DFT results

r²SCAN run on rhombohedral TlCd3(CO3)4 (space group No. 155) finished: E_hull = 47 meV per atom, cohesion energy = 4.88 eV per atom, density = 5.26 g/cm3, SOC-corrected formation energy = -1.379 eV per atom